DFT results

[HSE] SrGeN₂ (space group No. 122), (110) surface plane, 6.0 Å film: specific surface energy = 1.1 J m⁻²